Calculated properties

crystal	symmetry	case	method	remark	result
Ba₂SbSnP	No. 11	(010) surface, film 6.9 angstroms in thickness	LDA	doubtful: it includes the strain energy of another functional's geometry	surface energy per unit area 0.59 J m⁻²
Co₂ZrSi₂	No. 139	Cd_Zr, 1/5 substitution	r2SCAN	-	average DOS within approximately ±0.4 eV of the Fermi level 0.479 states/eV per atom
CaCuF₅	No. 15	O_F (site 1 of 3), doped with 5% oxygen	SOGGA11	not the ground state; doubtful: the moment doesn't fit the electron count, so bands are partly filled on this k-mesh	M_tot per cell 6.497 μB; largest local magnetic moment (spin contribution) 0.871 μB
ScMnF₅	No. 15	In_Mn, 1/4 substitution	r2SCAN+rVV10	-	M_tot per cell 16 μB; largest local magnetic moment (spin contribution) 4.360 μB
B1 TiC	-	Cl_C, 1/27 substitution	optB88-vdW	-	average DOS within approximately ±0.4 eV of the Fermi level 0.203 states/eV per atom
Ca2Pt3PdZn4	C222	Cu substituting for Zn (site 2 of 3), 1 in 12	r2SCAN+SOC	-	average DOS within approximately ±0.4 eV of the Fermi level 0.272 states/eV per atom
ScFeSi	No. 139	(100) surface, film 3.8 angstroms in thickness	PBEsol	-	theoretical band-gap energy 0.00 eV
LaNiCuSi₂	No. 129	(100) surface, film 6.1 angstroms in thickness	LDA	-	work function 4.01 eV
Cr3Si-type Mo₃Si	-	Pd_Si, doped with 25% palladium	r2SCAN-L	-	average DOS within approximately ±0.4 eV of the Fermi level 0.552 states/eV per atom
GeSc2Te4	I-4m2	(100) surface, 8.7 Å film	PBEsol	-	surface energy per unit area 0.36 J m⁻²
LuFeNO	No. 123	-	PET-OMat-S (machine-learned potential)	-	C44 79.70 GPa; Poisson's ratio (Voigt–Reuss–Hill average) 0.248; polycrystalline longitudinal sound velocity 5.653 km/s; shear sound speed (polycrystalline) 3.271 km/s; elastic Debye temperature θD 469.1 K
Ti₂Rh	No. 139	W_Rh, 1/9 substitution	r2SCAN	-	average DOS within approximately ±0.4 eV of the Fermi level 0.800 states/eV per atom